Calculated properties

According to r2SCAN+rVV10, orthorhombic ordered CrSeCl0.5I0.5 (Pmm2) ((001) biaxial strain, ε = +3%) has a largest spin moment on one atom of 3.197 μB, an energy relative to the unstrained cell of 15.94 meV/atom and a mean in-plane stress, positive in tension of 3.406 GPa.